SnSb2Se2Te2 (space group R3m) was studied in DFT-HSE06, where its computed direct band gap equals 0.219 eV.
The neutral point defect V_{Cd} (next to 4 S) in Cd5HgS5Se (space group P31m, #157) (36-atom supercell) was studied in DFT-r2SCAN (remark: doubtful: the moment doesn't fit the electron count, so bands are partly filled on this k-mesh), where its total magnetization of the cell equals 1.25 μ_B and its maximum local spin moment equals 0.168 μ_B.